First-principles data

V2Zn3 [P-1] by GGA-PBEsol -> electronic density of states near the Fermi level (within about 0.4 eV) 0.708 states/eV per atom, degree of spin polarisation around E_F -2.55 %, Γ-point frequency of the computational cell's topmost phonon branch 283.1 cm^-1, max. atomic spin moment m_s 0.215 Bohr magnetons
AgPdSn [#26], in the unit cell of AgInSn by GGA-PBEsol (remark: doubtful: a control may not isolate what it is meant to, or may not be quite as described) -> electronic density of states near the Fermi level (within about 0.4 eV) 0.467 states/eV per atom, polarization-averaged intraband plasma energy 5.064 eV, ⟨ρλ⟩ (orientational average) 13.46 10⁻¹⁶ Ω m²
InGeBi [#8] by r²SCAN (remark: doubtful: this method may have relaxed the cell to another structure than the given one) -> electronic density of states near the Fermi level (within about 0.4 eV) 0.491 states/eV per atom, Γ-point frequency of the computational cell's topmost phonon branch 109.6 cm^-1
InAu2Sb [#1] by GGA-PBEsol -> electronic density of states near the Fermi level (within about 0.4 eV) 0.388 states/eV per atom
Hf2SnPtSe8 [#156], in the unit cell of Hf2SnPtS8 by r²SCAN -> electronic density of states near the Fermi level (within about 0.4 eV) 0.117 states/eV per atom
PtNiRu2 [#123] by HSE -> electronic density of states near the Fermi level (within about 0.4 eV) 0.998 states/eV per atom, Γ-point frequency of the computational cell's topmost phonon branch 244.7 cm^-1
TiCo5 [#65] by r²SCAN (remark: doubtful) -> electronic density of states near the Fermi level (within about 0.4 eV) 0.713 states/eV per atom, degree of spin polarisation around E_F -56.50 %, max. atomic spin moment m_s 1.776 Bohr magnetons
FeCo2Ge [P4/mmm] by AM05 -> electronic density of states near the Fermi level (within about 0.4 eV) 0.979 states/eV per atom, degree of spin polarisation around E_F -59.96 %, max. atomic spin moment m_s 2.701 Bohr magnetons
Pt5Ag4 [#139] by optB88-vdW -> electronic density of states near the Fermi level (within about 0.4 eV) 0.761 states/eV per atom
SrCaCu4Si4 [#65] by DFT-LDA -> electronic density of states near the Fermi level (within about 0.4 eV) 0.318 states/eV per atom, energy relative to the composition-weighted average of SrCu2Si2 and CaCu2Si2 in their I4/mmm forms 5.117 meV atom⁻¹
Hf2TiZr6Ag3 [#65], (001)-plane biaxial strain: +1.5% by MS-PBEl -> electronic density of states near the Fermi level (within about 0.4 eV) 0.871 states/eV per atom
TaV5N3 [#8] by GGA-PBEsol -> electronic density of states near the Fermi level (within about 0.4 eV) 0.588 states/eV per atom, G_Hill 151.4 GPa, modulus of elasticity (Hill average) 386.5 GPa, Γ-point frequency of the computational cell's topmost phonon branch 707.6 cm^-1, energy relative to the composition-weighted average of Ta2N and V2N in their P-31m forms 28.59 meV atom⁻¹, ν_VRH 0.276
ZrTa5 [#10] by HSE12+SOC -> electronic density of states near the Fermi level (within about 0.4 eV) 1.021 states/eV per atom
TiRh2Si [#69] by OFR2 -> electronic density of states near the Fermi level (within about 0.4 eV) 0.495 states/eV per atom
MgZr4Cu [#123] by r²SCAN+SOC -> electronic density of states near the Fermi level (within about 0.4 eV) 0.779 states/eV per atom
beta-PdCu by r²SCAN -> electronic density of states near the Fermi level (within about 0.4 eV) 1.086 states/eV per atom, G_Hill 52.36 GPa, modulus of elasticity (Hill average) 142.8 GPa, C11 200.7 GPa, C12 161.4 GPa, C44 98.45 GPa
CaNbB4 [#191] by AM05 -> electronic density of states near the Fermi level (within about 0.4 eV) 0.281 states/eV per atom
RuNi3Si8 [#221] by GGA-PBEsol -> electronic density of states near the Fermi level (within about 0.4 eV) 0.243 states/eV per atom
FeCoNiZnN [#47] by GGA-PBEsol -> electronic density of states near the Fermi level (within about 0.4 eV) 0.984 states/eV per atom, degree of spin polarisation around E_F -33.72 %, Γ-point frequency of the computational cell's topmost phonon branch 722.3 cm^-1, max. atomic spin moment m_s 1.682 Bohr magnetons
NiCu3Ag [#8] by r²SCAN -> electronic density of states near the Fermi level (within about 0.4 eV) 0.488 states/eV per atom, Γ-point frequency of the computational cell's topmost phonon branch 228.4 cm^-1, energy relative to the composition-weighted average of NiCu4 and NiAg4 in their I4/m forms 69.45 meV atom⁻¹
Ti3C2As [#194] by DFT-LDA -> electronic density of states near the Fermi level (within about 0.4 eV) 0.446 states/eV per atom
Pt5Ga [P-1] by WC -> electronic density of states near the Fermi level (within about 0.4 eV) 0.876 states/eV per atom
AgPtCuAl [Pmmm] by GGA-PBEsol -> electronic density of states near the Fermi level (within about 0.4 eV) 0.355 states/eV per atom, Γ-point frequency of the computational cell's topmost phonon branch 273.4 cm^-1
CuCo2Ni2 [#12] by r²SCAN -> electronic density of states near the Fermi level (within about 0.4 eV) 0.914 states/eV per atom, degree of spin polarisation around E_F -67.85 %, Γ-point frequency of the computational cell's topmost phonon branch 288.9 cm^-1, max. atomic spin moment m_s 1.910 Bohr magnetons
LaNiGe3 [#42] by AM05 -> electronic density of states near the Fermi level (within about 0.4 eV) 0.279 states/eV per atom
Ta2NiAl3 [#194], under 20 GPa by vdW-DF-cx -> electronic density of states near the Fermi level (within about 0.4 eV) 0.404 states/eV per atom
RhMg [#166] by GGA-PBEsol -> electronic density of states near the Fermi level (within about 0.4 eV) 0.796 states/eV per atom, G_Hill 64.22 GPa, modulus of elasticity (Hill average) 165.3 GPa, C11 226.3 GPa, C12 88.02 GPa, C13 73.91 GPa
B6AlP5As2 [#160] by r²SCAN -> electronic density of states near the Fermi level (within about 0.4 eV) 0.118 states/eV per atom
CoPt2Ni [P-1] by GGA-PBEsol -> electronic density of states near the Fermi level (within about 0.4 eV) 1.265 states/eV per atom, degree of spin polarisation around E_F -59.26 %, max. atomic spin moment m_s 1.908 Bohr magnetons
HfSc3Ta4Ga4 [I4mm], -3% uniaxial strain along [100] by mBEEF -> electronic density of states near the Fermi level (within about 0.4 eV) 0.729 states/eV per atom
MnAl4 [Im-3m] by TPSS -> electronic density of states near the Fermi level (within about 0.4 eV) 0.438 states/eV per atom, max. atomic spin moment m_s 1.181 Bohr magnetons
Ti2VAlC2 [#156] by WC -> electronic density of states near the Fermi level (within about 0.4 eV) 0.382 states/eV per atom